Simulation summary

Crystal, Symmetry, Method, rms vibrational amplitude of chromium along a single axis at T = 298 K [angstrom], rms vibrational amplitude of vanadium along a single axis at T = 298 K [angstrom], rms vibrational amplitude of sulfur along a single axis at T = 298 K [angstrom]
VCr2S4, Cm, r2SCAN meta-GGA, 0.073, 0.076, 0.074